DFT results

| crystal | space group | case | functional | result |
|---|---|---|---|---|
| GaCoFe₄ | P4/mmm | - | HSE06 | density of states within about 0.4 eV of the Fermi level 0.318 states/eV per atom; spin polarisation near the Fermi level -30.87 %; largest spin moment on one atom 3.265 μB |
| Cu₃AsSe₃S | R3m | - | LDA | density of states within about 0.4 eV of the Fermi level 0.446 states/eV per atom; highest zone-centre vibration of the computed cell 325.4 cm⁻¹; energy of mixing from Cu3AsS4 and Cu3AsSe4 in the P-43m structure 3.822 meV/atom |
| Cu₄Rh | I4/m | - | AM05 | density of states within about 0.4 eV of the Fermi level 0.638 states/eV per atom |
| FeMn₂Ge₃ | Cmmm | - | HSE06 | density of states within about 0.4 eV of the Fermi level 0.317 states/eV per atom; spin polarisation near the Fermi level 1.19 %; largest spin moment on one atom 3.917 μB |
| Ti | Fm-3m | - | PBEsol | density of states within about 0.4 eV of the Fermi level 1.610 states/eV per atom; highest zone-centre vibration of the computed cell 235.4 cm⁻¹ |
| MgNi₂CoC | P4/mmm | - | rVV10 | density of states within about 0.4 eV of the Fermi level 0.691 states/eV per atom |
| ordered NbS₁.₂₅Se₀.₇₅ | Cm | - | rVV10 | density of states within about 0.4 eV of the Fermi level 0.717 states/eV per atom |
| Pd₂LaBaP₂ | C2/m | - | LDA | density of states within about 0.4 eV of the Fermi level 0.339 states/eV per atom |
| platinum monoboride (PtB) | C2/m | - | LDA | density of states within about 0.4 eV of the Fermi level 0.259 states/eV per atom |
| Ca6MgCd3Al2 | I4mm | - | PBEsol | density of states within about 0.4 eV of the Fermi level 0.608 states/eV per atom |
| Sn5PbTe6 | P-31m | - | PBEsol | density of states within about 0.4 eV of the Fermi level 0.222 states/eV per atom; shear modulus (Hill average) 19.11 GPa; Young's modulus (Hill average) 49.77 GPa; highest zone-centre vibration of the computed cell 129.2 cm⁻¹; energy of mixing from PbTe and SnTe in the P63/mmc structure 1.816 meV/atom; Poisson's ratio (Hill average) 0.302 |
| Mo₅ZrC₆ | P4/mmm | - | LDA | density of states within about 0.4 eV of the Fermi level 0.571 states/eV per atom |
| TaTiC₂ | P4mm | - | r2SCAN | density of states within about 0.4 eV of the Fermi level 0.275 states/eV per atom |
| Zr₃TaHf₂N₆ | R32 | - | AM05 | density of states within about 0.4 eV of the Fermi level 0.302 states/eV per atom |
| Al₂ZrSr₂BaO₉ | P3̄m1 | (0001)-plane biaxial strain: -0.5% | r2SCAN+SOC | density of states within about 0.4 eV of the Fermi level 0.617 states/eV per atom; energy relative to the unstrained cell 0.598 meV/atom; mean in-plane stress, positive in tension -1.560 GPa |
| RuCoNi2Si8 | P4/mmm | - | BLYP | density of states within about 0.4 eV of the Fermi level 0.361 states/eV per atom |
| AlB2-type VB2 | P6/mmm | - | rSCAN | density of states within about 0.4 eV of the Fermi level 0.376 states/eV per atom |
| YLuH4 | P4/mmm | 1 + 1 superlattice | HSE06 | density of states within about 0.4 eV of the Fermi level 0.176 states/eV per atom; shear modulus (Hill average) 61.15 GPa; Young's modulus (Hill average) 149.5 GPa; Poisson's ratio (Hill average) 0.222; longitudinal speed of sound in a polycrystal 5.063 km/s; transverse speed of sound in a polycrystal 3.026 km/s |
| BaRuIrGe2 | F222 | - | HSE06 | density of states within about 0.4 eV of the Fermi level 0.303 states/eV per atom |
| AuNbTaHf | I4/mmm | - | LDA | density of states within about 0.4 eV of the Fermi level 0.866 states/eV per atom |
| AlY₅Sb₆ | R3 | - | LDA | density of states within about 0.4 eV of the Fermi level 0.225 states/eV per atom |
| Nb₂HfC₂ | C2/m | - | r2SCAN+SOC | density of states within about 0.4 eV of the Fermi level 0.312 states/eV per atom |
| ordered Hf₀.₅Ti₀.₅Te₃ | Pm | - | HSE12s+SOC | density of states within about 0.4 eV of the Fermi level 0.232 states/eV per atom |
| MnVAs | P4/nmm | - | r2SCAN | density of states within about 0.4 eV of the Fermi level 0.483 states/eV per atom; largest spin moment on one atom 3.873 μB |